Within r2SCAN + a Boltzmann size-effect model, tetragonal tin monophosphide ((001) surface orientation, in-plane transport direction orthogonal to [100], no grain boundaries, purely diffuse surface scattering) (remark: not checked against measurements; its bulk resistivity comes from a calculation that missed its lab check) is found to have a 295 K resistivity of a square nanowire, 5 nm × 5 nm cross-section of 23.6 μΩ cm, a 295 K resistivity of a square nanowire, 10 nm × 10 nm cross-section of 14.7 μΩ cm and a 295 K resistivity of a square nanowire, 20 nm × 20 nm cross-section of 10.2 μΩ cm.
Li5Ni3N3 (lithium nickel nitride) (P-62m, No. 189) ((0001) surface orientation, in-plane transport direction orthogonal to [11-20], no grain boundaries, purely diffuse surface scattering) was studied in r2SCAN + a Boltzmann size-effect model (remark: not checked against measurements; its bulk resistivity comes from a calculation that missed its lab check), where its 295 K resistivity of a square nanowire, 5 nm × 5 nm cross-section equals 855 μΩ cm, its 295 K resistivity of a square nanowire, 10 nm × 10 nm cross-section equals 445 μΩ cm and its 295 K resistivity of a square nanowire, 20 nm × 20 nm cross-section equals 240 μΩ cm.
C40 vanadium disilicide (no grain boundaries, completely diffuse surface scattering, orientation average) was studied in PBEsol + a Boltzmann size-effect model (remark: not checked against measurements; its bulk resistivity comes from a calculation that missed its lab check), where its 295 K resistivity of a square nanowire, 5 nm × 5 nm cross-section equals 85.7 μΩ cm, its 295 K resistivity of a square nanowire, 10 nm × 10 nm cross-section equals 68.0 μΩ cm, its 295 K resistivity of a square nanowire, 20 nm × 20 nm cross-section equals 59.3 μΩ cm and its 295 K resistivity of a square nanowire, 50 nm × 50 nm cross-section equals 54.3 μΩ cm.
Within r2SCAN + a Boltzmann size-effect model, L12 Zr3Al ((111) surface orientation, in-plane transport direction orthogonal to [10-1], no grain boundaries, purely diffuse surface scattering) (remark: not checked against measurements; its bulk resistivity comes from a calculation that missed its lab check) is found to have a 295 K resistivity of a square nanowire, 5 nm × 5 nm cross-section of 63.9 μΩ cm, a 295 K resistivity of a square nanowire, 10 nm × 10 nm cross-section of 49.0 μΩ cm and a 295 K resistivity of a square nanowire, 20 nm × 20 nm cross-section of 42.1 μΩ cm.
Within RPBE + a Boltzmann size-effect model, NiAs-type IrSn (P63/mmc) (averaged over orientations, single crystal with fully diffuse surfaces) (remark: not checked against measurements; its bulk resistivity comes from a calculation that missed its lab check) is found to have a 295 K resistivity of a square nanowire, 5 nm × 5 nm cross-section of 35.2 μΩ cm, a 295 K resistivity of a square nanowire, 10 nm × 10 nm cross-section of 23.2 μΩ cm, a 295 K resistivity of a square nanowire, 20 nm × 20 nm cross-section of 17.1 μΩ cm and a 295 K resistivity of a square nanowire, 50 nm × 50 nm cross-section of 13.5 μΩ cm.
Within r2SCAN + a Boltzmann size-effect model, the Au-Al compound AuAl (P2_1/m, No. 11) ((010) surface orientation, in-plane transport direction orthogonal to [100], no grain boundaries, purely diffuse surface scattering) (remark: not checked against measurements; its bulk resistivity comes from a calculation that missed its lab check) is found to have a 295 K resistivity of a square nanowire, 5 nm × 5 nm cross-section of 19.9 μΩ cm, a 295 K resistivity of a square nanowire, 10 nm × 10 nm cross-section of 13.9 μΩ cm and a 295 K resistivity of a square nanowire, 20 nm × 20 nm cross-section of 10.9 μΩ cm.
Within RPBE + a Boltzmann size-effect model, Ni3Si (Pm-3m) (averaged over orientations, single crystal with fully diffuse surfaces) (remark: not checked against measurements; its bulk resistivity comes from a calculation that missed its lab check) is found to have a 295 K resistivity of a square nanowire, 5 nm × 5 nm cross-section of 106 μΩ cm, a 295 K resistivity of a square nanowire, 10 nm × 10 nm cross-section of 75.4 μΩ cm, a 295 K resistivity of a square nanowire, 20 nm × 20 nm cross-section of 59.7 μΩ cm and a 295 K resistivity of a square nanowire, 50 nm × 50 nm cross-section of 49.8 μΩ cm.
B32 lithium aluminide ((001) surface orientation, in-plane transport direction orthogonal to [110], no grain boundaries, purely diffuse surface scattering) was studied in r2SCAN + a Boltzmann size-effect model (remark: not checked against measurements; its bulk resistivity comes from a calculation that missed its lab check), where its 295 K resistivity of a square nanowire, 5 nm × 5 nm cross-section equals 120 μΩ cm, its 295 K resistivity of a square nanowire, 10 nm × 10 nm cross-section equals 80.9 μΩ cm and its 295 K resistivity of a square nanowire, 20 nm × 20 nm cross-section equals 60.0 μΩ cm.
beta′-MgAg ((111)-oriented single crystal, current direction [10-1], completely diffuse boundary scattering at the surfaces) was studied in r2SCAN + a Boltzmann size-effect model (remark: not checked against measurements; its bulk resistivity comes from a calculation that missed its lab check), where its 295 K resistivity of a square nanowire, 5 nm × 5 nm cross-section equals 25.4 μΩ cm, its 295 K resistivity of a square nanowire, 10 nm × 10 nm cross-section equals 14.3 μΩ cm and its 295 K resistivity of a square nanowire, 20 nm × 20 nm cross-section equals 8.80 μΩ cm.
B2 IrAl (Pm-3m, No. 221) ((110) surface orientation, in-plane transport direction orthogonal to [001], no grain boundaries, purely diffuse surface scattering) was studied in r2SCAN + a Boltzmann size-effect model (remark: not checked against measurements; its bulk resistivity comes from a calculation that missed its lab check), where its 295 K resistivity of a square nanowire, 5 nm × 5 nm cross-section equals 59.1 μΩ cm, its 295 K resistivity of a square nanowire, 10 nm × 10 nm cross-section equals 33.2 μΩ cm and its 295 K resistivity of a square nanowire, 20 nm × 20 nm cross-section equals 19.4 μΩ cm.
Within r2SCAN + a Boltzmann size-effect model, the La-Cu compound LaCu2 (P6/mmm, No. 191) ((0001) surface orientation, in-plane transport direction orthogonal to [11-20], no grain boundaries, purely diffuse surface scattering) (remark: not checked against measurements; its bulk resistivity comes from a calculation that missed its lab check) is found to have a 295 K resistivity of a square nanowire, 5 nm × 5 nm cross-section of 34.0 μΩ cm, a 295 K resistivity of a square nanowire, 10 nm × 10 nm cross-section of 24.9 μΩ cm and a 295 K resistivity of a square nanowire, 20 nm × 20 nm cross-section of 20.4 μΩ cm.
D019 Al3Y (no grain boundaries, completely diffuse surface scattering, orientation average) was studied in r2SCAN + a Boltzmann size-effect model (remark: not checked against measurements; its bulk resistivity comes from a calculation that missed its lab check), where its 295 K resistivity of a square nanowire, 5 nm × 5 nm cross-section equals 62.0 μΩ cm, its 295 K resistivity of a square nanowire, 10 nm × 10 nm cross-section equals 39.9 μΩ cm, its 295 K resistivity of a square nanowire, 20 nm × 20 nm cross-section equals 28.7 μΩ cm and its 295 K resistivity of a square nanowire, 50 nm × 50 nm cross-section equals 22.1 μΩ cm.
Within PBEsol + a Boltzmann size-effect model, AuCu3-type YIn3 (no grain boundaries, completely diffuse surface scattering, orientation average) (remark: not checked against measurements; its bulk resistivity comes from a calculation that missed its lab check) is found to have a 295 K resistivity of a square nanowire, 5 nm × 5 nm cross-section of 34.6 μΩ cm, a 295 K resistivity of a square nanowire, 10 nm × 10 nm cross-section of 23.5 μΩ cm, a 295 K resistivity of a square nanowire, 20 nm × 20 nm cross-section of 17.8 μΩ cm and a 295 K resistivity of a square nanowire, 50 nm × 50 nm cross-section of 14.5 μΩ cm.
Within r2SCAN + a Boltzmann size-effect model, CaAg2Ge2 (calcium silver germanide) (I4/mmm, No. 139) ((001) surface orientation, in-plane transport direction orthogonal to [100], no grain boundaries, purely diffuse surface scattering) (remark: not checked against measurements; its bulk resistivity comes from a calculation that missed its lab check) is found to have a 295 K resistivity of a square nanowire, 5 nm × 5 nm cross-section of 50.5 μΩ cm, a 295 K resistivity of a square nanowire, 10 nm × 10 nm cross-section of 31.9 μΩ cm and a 295 K resistivity of a square nanowire, 20 nm × 20 nm cross-section of 22.5 μΩ cm.
Within r2SCAN + a Boltzmann size-effect model, delta-Ni2Al3 (P-3m1, No. 164) ((0001) surface orientation, in-plane transport direction orthogonal to [11-20], no grain boundaries, purely diffuse surface scattering) (remark: not checked against measurements; its bulk resistivity comes from a calculation that missed its lab check) is found to have a 295 K resistivity of a square nanowire, 5 nm × 5 nm cross-section of 25.3 μΩ cm, a 295 K resistivity of a square nanowire, 10 nm × 10 nm cross-section of 15.0 μΩ cm and a 295 K resistivity of a square nanowire, 20 nm × 20 nm cross-section of 9.65 μΩ cm.
CaCu5-type LaCu5 ((11-20)-oriented single crystal, current direction [0001], completely diffuse boundary scattering at the surfaces) was studied in r2SCAN + a Boltzmann size-effect model (remark: not checked against measurements; its bulk resistivity comes from a calculation that missed its lab check; the phonons aren't converged), where its 295 K resistivity of a square nanowire, 5 nm × 5 nm cross-section equals 22.5 μΩ cm, its 295 K resistivity of a square nanowire, 10 nm × 10 nm cross-section equals 18.5 μΩ cm and its 295 K resistivity of a square nanowire, 20 nm × 20 nm cross-section equals 16.5 μΩ cm.
Within r2SCAN + a Boltzmann size-effect model, Pt2Al3 (P-3m1) ((11-20) top surface, current in that plane and perpendicular to [0001], single crystal with fully diffuse surfaces) (remark: not checked against measurements; its bulk resistivity comes from a calculation that missed its lab check) is found to have a 295 K resistivity of a square nanowire, 5 nm × 5 nm cross-section of 30.3 μΩ cm, a 295 K resistivity of a square nanowire, 10 nm × 10 nm cross-section of 17.8 μΩ cm and a 295 K resistivity of a square nanowire, 20 nm × 20 nm cross-section of 11.3 μΩ cm.
Within r2SCAN + a Boltzmann size-effect model, SrCu2Si2 (strontium copper silicide) (I4/mmm, No. 139) (no grain boundaries, completely diffuse surface scattering, orientation average) (remark: not checked against measurements; its bulk resistivity comes from a calculation that missed its lab check) is found to have a 295 K resistivity of a square nanowire, 5 nm × 5 nm cross-section of 34.8 μΩ cm, a 295 K resistivity of a square nanowire, 10 nm × 10 nm cross-section of 22.4 μΩ cm, a 295 K resistivity of a square nanowire, 20 nm × 20 nm cross-section of 16.1 μΩ cm and a 295 K resistivity of a square nanowire, 50 nm × 50 nm cross-section of 12.4 μΩ cm.
C14 Laves phase Mg2Cu3Si ((11-20) surface orientation, in-plane transport direction orthogonal to [0001], no grain boundaries, purely diffuse surface scattering) was studied in r2SCAN + a Boltzmann size-effect model (remark: not checked against measurements; its bulk resistivity comes from a calculation that missed its lab check), where its 295 K resistivity of a square nanowire, 5 nm × 5 nm cross-section equals 58.3 μΩ cm, its 295 K resistivity of a square nanowire, 10 nm × 10 nm cross-section equals 33.3 μΩ cm and its 295 K resistivity of a square nanowire, 20 nm × 20 nm cross-section equals 20.9 μΩ cm.
the Y-Mg-Cu compound YMgCu4 (F-43m, No. 216) ((110) surface orientation, in-plane transport direction orthogonal to [1-10], no grain boundaries, purely diffuse surface scattering) was studied in r2SCAN + a Boltzmann size-effect model (remark: not checked against measurements; its bulk resistivity comes from a calculation that missed its lab check), where its 295 K resistivity of a square nanowire, 5 nm × 5 nm cross-section equals 36.5 μΩ cm, its 295 K resistivity of a square nanowire, 10 nm × 10 nm cross-section equals 25.1 μΩ cm and its 295 K resistivity of a square nanowire, 20 nm × 20 nm cross-section equals 19.2 μΩ cm.
antifluorite dirhodium phosphide ((111)-oriented single crystal, current direction [10-1], completely diffuse boundary scattering at the surfaces) was studied in r2SCAN + a Boltzmann size-effect model (remark: not checked against measurements; its bulk resistivity comes from a calculation that missed its lab check), where its 295 K resistivity of a square nanowire, 5 nm × 5 nm cross-section equals 24.0 μΩ cm, its 295 K resistivity of a square nanowire, 10 nm × 10 nm cross-section equals 13.8 μΩ cm and its 295 K resistivity of a square nanowire, 20 nm × 20 nm cross-section equals 8.67 μΩ cm.
beta-MgPd3 ((111)-oriented single crystal, current direction [10-1], completely diffuse boundary scattering at the surfaces) was studied in r2SCAN + a Boltzmann size-effect model (remark: not checked against measurements; its bulk resistivity comes from a calculation that missed its lab check), where its 295 K resistivity of a square nanowire, 5 nm × 5 nm cross-section equals 27.1 μΩ cm, its 295 K resistivity of a square nanowire, 10 nm × 10 nm cross-section equals 18.1 μΩ cm and its 295 K resistivity of a square nanowire, 20 nm × 20 nm cross-section equals 13.2 μΩ cm.
AlB2-type magnesium diboride ((11-20) surface orientation, in-plane transport direction orthogonal to [0001], no grain boundaries, purely diffuse surface scattering) was studied in r2SCAN + a Boltzmann size-effect model (remark: not checked against measurements; its bulk resistivity comes from a calculation that missed its lab check), where its 295 K resistivity of a square nanowire, 5 nm × 5 nm cross-section equals 22.8 μΩ cm, its 295 K resistivity of a square nanowire, 10 nm × 10 nm cross-section equals 15.2 μΩ cm and its 295 K resistivity of a square nanowire, 20 nm × 20 nm cross-section equals 11.0 μΩ cm.
Within r2SCAN+SOC + a Boltzmann size-effect model, the Sr-Au compound SrAu5 (P6/mmm, No. 191) (no grain boundaries, completely diffuse surface scattering, orientation average) (remark: not checked against measurements; its bulk resistivity comes from a calculation that missed its lab check) is found to have a 295 K resistivity of a square nanowire, 5 nm × 5 nm cross-section of 57.7 μΩ cm, a 295 K resistivity of a square nanowire, 10 nm × 10 nm cross-section of 40.2 μΩ cm, a 295 K resistivity of a square nanowire, 20 nm × 20 nm cross-section of 31.4 μΩ cm and a 295 K resistivity of a square nanowire, 50 nm × 50 nm cross-section of 26.4 μΩ cm.